Q: What does r2SCAN molecular dynamics give for the recoil ejection of SiH2 from the surface of Si(110) with an on-top H monolayer (one per top Si) plus an additional 0.8 HCl per nm² (kick along the outward normal to the group SiH2 as a whole, which has 2 Si-Si bonds to the surface and whose Si lies 1.36 Å below the highest atom, 1.25 nm² cell at 0 K) (remark: not checked against measurements)?
A: The estimated kinetic energy of outward center-of-mass motion of escaped SiH2 for a recoil of 6.883 eV is 0.09 eV and the estimated kinetic energy of outward center-of-mass motion of escaped SiH2 for a recoil of 7.723 eV is 1.31 eV.